DFT results

formula, method, remark, "reaction enthalpy change, ΔH_rxn (298 K) [kJ mol⁻¹]"
gas-phase reaction GaMe2(NHiPr) → GaMe2(NH2) + propene, r2SCAN-D4//PBE0-D3(BJ), not checked against measurements, 68.3